Calculated properties

Calculations on TiNbAl₄ in Amm2 with SevenNet-l3i5 (machine-learned potential) yield a shear modulus (VRH average) of 41.78 GPa, a Young's modulus E in the Hill approximation of 112.4 GPa, a Poisson's ratio from the Hill-averaged bulk and shear moduli of 0.346, a polycrystalline longitudinal sound velocity of 6.441 km s⁻¹, a polycrystalline transverse sound velocity of 3.128 km s⁻¹ and a Debye temperature Θ_D from the average sound velocity of 414.2 K.
Calculations on Cd4TeSe3 in Pm-3m with WC yield an electronic density of states near the Fermi level (within about 0.2 eV) of 0.321 states/eV per atom.
Calculations on HfAuZnIn in F-43m with r2SCAN yield an electronic density of states near the Fermi level (within about 0.2 eV) of 0.286 states/eV per atom, a Drude plasma energy ħω_p averaged over directions of 3.825 eV and a bulk resistivity × MFP, directional mean of 22.00 10⁻¹⁶ Ω m².
With PBEsol, we obtain for Zr₄GeSi in I422 (-1.5% biaxial strain parallel to (100)) an electronic density of states near the Fermi level (within about 0.2 eV) of 0.487 states/eV per atom, an E_strain of 7.380 meV atom⁻¹ and a mean in-plane stress (negative in compression) of -4.262 GPa.